DFT (r2SCAN) predicts that FeCo₆Ni [No. 187] has a formation energy of 0.03 eV per atom.

DFT (r2SCAN) predicts that Ca₃Ni₂GeSi₃O₁₅ [No. 2] has a formation energy of -2.44 eV per atom.

r²SCAN+rVV10 predicts that GaSn3 [I-42d] has a formation energy of 0.15 eV per atom.

r²SCAN+rVV10 gives BiReO₅ [No. 2] a formation energy of -1.59 eV per atom.

DFT (r2SCAN) gives Mn₄NiSb₂ [No. 140] a formation energy of -0.20 eV per atom.

hybrid DFT (HSE06) predicts that La₃Si₆N₁₁ [No. 100] has a formation energy of -1.42 eV per atom.

hybrid DFT (HSE06) predicts that Ba₃In(BO₃)₃ [No. 148] has a formation energy of -2.69 eV per atom.

r²SCAN+rVV10 gives HfW2O2Se4 [P-3m1] a formation energy of -1.59 eV per atom.

r²SCAN+rVV10 gives Al₃AsS₃ [No. 36] a formation energy of -1.04 eV per atom.

DFT (r2SCAN) predicts that Pd₄Sb₇P [No. 146] has a formation energy of -0.31 eV per atom.

DFT (r2SCAN) gives NaLa₂Y₁₁N₁₃ [No. 123] a formation energy of -1.78 eV per atom.

r²SCAN+U gives CsFeSi₂O₆ [No. 1] a formation energy of -2.67 eV per atom.

DFT (r2SCAN) predicts that Co₂NiGe₃ [No. 65] has a formation energy of -0.11 eV per atom.

hybrid DFT (HSE06) predicts that Be8Se3S5 [P3m1] has a formation energy of -1.08 eV per atom.

DFT (r2SCAN) gives K₈Sr₈PbSn₇HBr₂Cl₃₆F [No. 1] a formation energy of -2.05 eV per atom.

r²SCAN+rVV10 gives Cs₂HgSnS₄ [No. 12] a formation energy of -0.88 eV per atom.

DFT (r2SCAN) gives La₁₂AgIr₅O₃₆ [No. 2] a formation energy of -2.38 eV per atom.

DFT (r2SCAN) gives calcium iridate [No. 14] (NSP calculation) a formation energy of -1.85 eV per atom.

DFT (r2SCAN) gives CeHf₆O₉N₃ [No. 1] a formation energy of -3.22 eV per atom.

DFT (r2SCAN) gives SrNiIn4 [Cmcm] a formation energy of -0.40 eV per atom.

r²SCAN+rVV10 gives (COS)(CO₂)₇ [No. 146] a formation energy of -1.26 eV per atom.

DFT (r2SCAN) gives CuSiP₂ [No. 122] a formation energy of -0.17 eV per atom.

DFT (r2SCAN) gives MgTa2O4 [Pnnm] a formation energy of -2.72 eV per atom.

r²SCAN+rVV10 gives RbNaIn₂Te₄ [No. 124] a formation energy of -0.81 eV per atom.

DFT (LDA) predicts that LaRuSi₃ [No. 107] has a formation energy of -0.77 eV per atom.

r²SCAN+U gives NiSn(OH)₆ [No. 4] a formation energy of -1.32 eV per atom.

DFT (LDA) gives ZrN [P63/mmc] a formation energy of -2.15 eV per atom. In the lab, ZrN (Fm-3m) shows a formation enthalpy of -87 kcal/mol (298 K).

DFT (r2SCAN) predicts that K2Nb6P3S6 [Pmc21] has a formation energy of -1.33 eV per atom.

DFT (r2SCAN) predicts that lanthanum fluoride [No. 194] has a formation energy of -4.49 eV per atom. Measurements on LaF3 (P-3c1) find a formation enthalpy of -405 kcal/mol (298 K).

r²SCAN+D4 predicts that Al₂GeS₄ [No. 164] has a formation energy of -0.88 eV per atom.

DFT (r2SCAN) gives Ba3Y2Zr2Si16N28 [Pm] a formation energy of -1.42 eV per atom.

HSEsol predicts that KAgMgSnO₄ [No. 14] has a formation energy of -1.71 eV per atom.